First-principles data

Task: estimate the GGA-PBEsol result for BPSi₂ (space group I4̄2d).
Answer: shear modulus (Hill average) 96.22 GPa, Young's modulus (Hill average) 229.2 GPa, elastic constant C11 221.3 GPa, elastic constant C12 75.61 GPa and elastic constant C13 74.74 GPa